formula & case & method & remark & result \\
\hline
hydroxylated (101) face of α-cristobalite SiO2 with 4.9 OH nm⁻² present as single silanols & band of the O-H stretch of weakly hydrogen-bonded OH bonded to Si (the lower in wavenumber of 2 such; 3 modes per cell) at the reacting site before the step O-SiMe3* + BCl3 → O-BCl2* + SiMe3Cl (earlier: SiMe3(NMe2) binds at O-H and loses NMe2 as HNMe2), simulation cell of 1.6 nm² & r2SCAN+rVV10 & - & bond length averaged over the stretching bonds 0.968 Å; Cartesian force constant of the bonded pair projected onto the bond axis 47.0 eV/Å²; dHB(H···O) 2.31 Å \\
bare Cu(100) surface & band of the C-H stretch of CH3 bonded to N (2 modes per cell) at the reacting site after the step SiMe3(NMe2) → SiMe3* + NMe2*, simulation cell of 1.0 nm² & rev-vdW-DF2 & the product may have lower forms & bond length averaged over the stretching bonds 1.110 Å \\
GaN(10-10) fully covered with Ga–NH2 and N–H groups (one adsorbate per top-layer Ga or N) & band of the antisymmetric N-H stretch of weakly hydrogen-bonded NH2 bonded to Ga (one mode per cell) at the reacting site after the step N-H* + HfCl4 → N-HfCl3* + HCl, simulation cell of 1.0 nm² & r2SCAN+rVV10 & the product may have lower forms & bond length averaged over the stretching bonds 1.016 Å; Cartesian force constant of the bonded pair projected onto the bond axis 40.5 eV/Å²; dHB(H···Cl) 2.66 Å \\
(-111) facet of monoclinic HfO2 hydroxylated to 2.3 terminal and 2.3 bridging OH sites per nm² & band of the Hf-O stretch of O bonded to Hf and Si (mixed with the bend of SiH bonded to Hf and two O; the lower in wavenumber of 2 such; one mode per cell) at the reacting site after the step O-H* + SiH3(NSi2H6) → O-SiH3* + disilazane, simulation cell of 1.3 nm² & DFT (PBEsol) & the product may have lower forms & bond length averaged over the stretching bonds 2.031 Å \\
a-InGaZnO4 with 6.9 surface OH sites per nm² & band of the Ti-O stretch of OH bonded to Ga and Ti (mixed with the Ga-O stretch of O bonded to Ga and Ti; one mode per cell) at the reacting site after the step O-H* + TiCl4 → O-TiCl3* + HCl, simulation cell of 1.2 nm² & rev-vdW-DF2 & one small patch, and a learned potential made the glass; the product may have lower forms & bond length averaged over the stretching bonds 2.044 Å \\
AlN(10-10) fully covered with Al–OH and N–H groups (one adsorbate per top-layer Al or N) & band of the antisymmetric Al-N stretch of NH bonded to three Al (9 modes per cell), simulation cell of 0.9 nm² & r2SCAN+rVV10 & - & bond length averaged over the stretching bonds 1.889 Å; Cartesian force constant of the bonded pair projected onto the bond axis 9.4 eV/Å² \\
bare Mo(110) surface & band of the antisymmetric C-H stretch of CH3 bonded to In and Mo (one mode per cell) at the reacting site after the step InMe3 → InMe2* + Me*, simulation cell of 1.1 nm² & DFT (PBEsol) & the product may have lower forms & bond length averaged over the stretching bonds 1.103 Å \\
bare Al(111) & band of the antisymmetric Si-C stretch of CH3 bonded to Si (mixed with the rock of CH3 bonded to Si; 2 modes per cell) at the reacting site before the step SiMe3* → SiMe2* + Me* (earlier: SiMe3(NMe2) dissociates at its bond to NMe2), 1.1 nm² cell & r2SCAN+rVV10 & - & bond length averaged over the stretching bonds 1.888 Å; Cartesian force constant of the bonded pair projected onto the bond axis 13.1 eV/Å²; participation of the named motion in the band 68 % \\
β-Si3N4(0001) surface terminated with 6.0 NH2 and 6.0 NH per nm² & band of the symmetric C-H stretch of CH3 bonded to O (2 modes per cell) at the reacting site after the step N-H* + Si(nPr)(OMe)3 → N-Si(nPr)(OMe)2* + MeOH, simulation cell of 1.5 nm² & DFT (PBEsol) & the product may have lower forms & bond length averaged over the stretching bonds 1.107 Å \\
H/Si(110) (H-capped everywhere but the reacting site) & band of the Ge-H stretch of GeH bonded to Ge and two Si (one mode per cell) at the reacting site after the step BH3(g) → BH2* + H* (at two bonded surface atoms (bare Ge and bare Ge)), simulation cell of 1.3 nm² & r2SCAN+rVV10 & the product may have lower forms & bond length averaged over the stretching bonds 1.541 Å; Cartesian force constant of the bonded pair projected onto the bond axis 14.8 eV/Å² \\
GaAs(110), with one OH on each top Ga and one H on each top As & band of the O-H stretch of OH bonded to Ga (the higher in wavenumber of 2 such; one mode per cell) at the reacting site after the step O-H* + SiMe3(NMe2) → O-SiMe3* + HNMe2, 1.4 nm² cell & rev-vdW-DF2 & the product may have lower forms & bond length averaged over the stretching bonds 0.974 Å \\
bare Ru(0001) surface & band of the symmetric Ru-Si stretch of Si bonded to three Ru (one mode per cell) at the reacting site after the step SiH2* → SiH* + H* (earlier: SiH4 dissociates at its bond to H, then the fragment gives H to the face), simulation cell of 1.0 nm² & rev-vdW-DF2 & one H had left the Si atom beforehand, which the equation doesn't show; the product may have lower forms & bond length averaged over the stretching bonds 2.362 Å \\